Calculated properties

1. GaN(0001), with three Cl for every four top Ga atoms, ligand transfer Cl* + HCOOH → HCOO* + HCl, which hands HCOO to a top Ga atom (originally bonded to 3 N and 2 Cl), 1.05 nm² cell: transition-state theory on RPBE//r2SCAN+rVV10 (remark: r2SCAN+rVV10 missed its lab check on barriers; a higher saddle may lie on the way; the polar slab has an unscreened field) log10 of the gas-surface reaction rate per open site in s⁻¹ at 1 Torr and 150 °C, gas phase as the initial state -19.0, log10 of the gas-surface reaction rate per open site in s⁻¹ at 1 Torr and 250 °C, gas phase as the initial state -15.3, log10 of the gas-surface reaction rate per open site in s⁻¹ at 1 Torr and 350 °C, gas phase as the initial state -12.8
2. (0001) face of beta-Si<sub>3</sub>N<sub>4</sub> bearing 6.0 NH<sub>2</sub> and 6.0 NH species per square nanometre, O atom (in C2CoNO3; bonded to C; one of 2 alike) of the adsorbed product of the step Co(CO)3(NO) → Co(CO)2(NO)* + CO, coverage 0.67 per nm²: HSE06 ΔSCF on r2SCAN+rVV10 geometries (remark: not checked against measurements; the product may have lower forms; less sure, as electrons probably drifted into a level that the hole pulls down) O 1s binding energy minus that of O bonded to C in gaseous Co(CO)<sub>3</sub>(NO) -2.68 eV
3. nitrogen dangling bond with three Ga neighbours plus an added H atom, near the interface of Si<sub>3</sub>N<sub>4</sub> grown on the polar faces of GaN, 1.0 Å into the GaN from interface 2, the N face, (000-1), of GaN against Si3N4: HSE06 (remark: one site in one model; the defect moves or rebonds away from this site; its rebonding leaves an atom further out short of a bond; a lower structure may be missing; a form with H as a separate proton is probably lower; not checked against measurements) E<sub>b</sub> vs. free H atom (E<sub>F</sub> = E<sub>V</sub> of GaN, positive when bound) 2.37 eV
4. MgO, B substituting for Mg complexed with Sc substituting for Mg, charge +1, spin 1/2, about Cs symmetry, nucleus: B with 3 O at 1.53 to 1.54 Å and 3 Mg at 2.53 Å, part of the defect and with the most spin: DD-PBE0 on HSE06 geometries ¹¹B isotropic HFCC 651 MHz, A<sub>dip</sub>(¹¹B) (A∥ = A<sub>iso</sub> + 2A_dip) 38.9 MHz, e²qQ/h for ¹¹B -1.53 MHz, Voronoi spin population of the atom 0.672 electrons
5. ZnTe, Nb substituting for Zn: HSE06 full width at half maximum of the emission band at 300 K for hole capture at charge 0 0.29 eV
6. O3 adsorbed on Ir(211) precovered with 1.8 CH2CHCH2 per nm², 1.09 nm² cell: rev-vdW-DF2 (remark: this method missed its lab check on clean surfaces; a stray imaginary mode, so a lower structure may lie near; an adsorbed state may be short-lived; it may split as it lands) chemisorption or physisorption energy (negative if bound) -3.61 eV
7. LaAlO<sub>3</sub> with an amorphous structure, reaction La-O + H2 → La-H + H-O of one molecule with one La-O bond, at one 2.5 Å bond picked as typical, with the attacked La bonded to 8 O, and the leaving O to 1 Al and 3 La at angles of 92°, 98° and 104° to the bond, in the product: r2SCAN+rVV10 (remark: a learned potential made the glass; other bonds change too) La···O separation of the attacked centre and the leaving atom 3.60 angstrom, La–H distance (attacked atom to the molecule's attacking atom) 2.54 angstrom, H–H separation between the attacking and transferring atoms of the molecule 3.56 angstrom, distance of the transferred hydrogen atom from the leaving oxygen atom 1.01 angstrom
8. Ru(0001) with no preadsorbed species, band of the rock of CH3 bonded to three Ru (2 modes per cell) at the reacting site after the step NMe2* → NMe* + CH3* (earlier: NMe2 is adsorbed alone), 1.0 nm² cell: GGA-PBEsol (remark: not checked against measurements; the product may have lower forms) IR intensity per cell with the field normal to the surface 0.0 km/mol
9. Ni(CH<sub>2</sub>CHCH<sub>2</sub>)<sub>2</sub>* → Ni(CH<sub>2</sub>CHCH<sub>2</sub>)(CH<sub>2</sub>CCH<sub>2</sub>)* + H* on the Ni-terminated (100) surface of δ-Ni<sub>2</sub>Si (b < a < c setting) with 8.6 SiCl/nm² preadsorbed, 1.05 nm² cell: RPBE//rev-vdW-DF2 (remark: the surface itself rearranges; the layer rearranges into a lower form than its reference; an adsorbed state may be short-lived; the layer has a lower arrangement that the search missed; the layer rearranges into a higher form than its reference, and a lower one may exist; the barrier may be too low, as DFT didn't follow the whole path) reverse activation energy relative to the separately adsorbed products 4.08 eV
10. amorphous In-Ga-O with In:Ga = 1:2, O atom (of a hydroxyl; neighbours Ga at 1.92 Å (which has 4 O), In at 2.13 Å (6 O); H at 0.976 Å; 0.98 Å from the defect) at interstitial H (charge +1; as a hydroxyl; nearest metals Ga at 2.5 Å, In at 2.6 Å, Ga at 2.7 Å, Ga at 2.8 Å and In at 3.2 Å): r2SCAN with half a core hole (remark: such values missed their lab check; a learned potential made the glass) defect-induced shift of the same atom's O K-edge onset 2.27 eV, ΔE<sub>centroid</sub> (O K-edge XAS, relative to the same atom without the defect) 1.58 eV
11. wz-AlN with Y on 8.33% of all cation sites, added plane by plane to adjacent (0001) layers, stress-free, Al44Y4N48 cell, uniform polarization reversal through the layered hexagonal structure: r²SCAN ½ΔP on switching, c-axis component 128.9 μC cm⁻²
12. bare (111)-oriented platinum surface, ordered monolayer of the phosphonic acid C10H6F17O3P (R-PO(OH)2 → RPO3H* + ½ H2, R = 1H,1H,2H,2H-perfluorodecyl), 2.5 molecules per nm², 1 per cell: rev-vdW-DF2 number of gauche dihedrals in the tail chains 0 per cell, mean number of adsorbate–substrate bonds 2 per molecule, average adsorbate–substrate bond length d(O–Pt) 2.15 angstrom